First-principles data

Sc4Rh2NiGa in R-3m, (10-10) surface, 3.9 Å film by r2SCAN → surface formation energy 1.58 J/m^2